First-principles data

Compound & System & Functional & Remark & Result \\
\hline
vacuum-separated ZrO2 (011) slab containing 8 cation layers and constructed from the monoclinic structure (space group P21/c) & with 1 HCl taken up on each face per 38 Å² cell & one-shot HSE06 on r2SCAN+rVV10 orbitals and geometries & not checked against measurements; sensitive to the arrangement of H; the k-mesh can miss a band edge & VBM depth below the mean vacuum level of the two faces 8.75 eV; mean of the top- and bottom-surface EAs 3.29 eV; theoretical bandgap energy (counting any surface states) 5.46 eV \\
a free-standing (010) film of 6 cation layers cut from polar orthorhombic (Pca21) Hf0.5Zr0.5O2 & polar axis c, Hf and Zr in alternate planes, at -1.5% biaxial strain, bare & r2SCAN+rVV10 & the same calculation in HSE06 missed its lab check; the k-mesh can miss a band edge & IP (bulk VBM, average of both sides) 7.59 eV \\
isolated slab with 8 metal-atom layers built from bulk P42/nmc HfO2 in the (110) orientation & indexed on a 3.6 × 3.6 × 5.2 Å cell, in-plane lattice relaxed, with areas as cut, bare & HSE06 on r2SCAN+rVV10 geometries & this method missed its lab check; the k-mesh can miss a band edge & IP (bulk VBM, average of both sides) 9.11 eV \\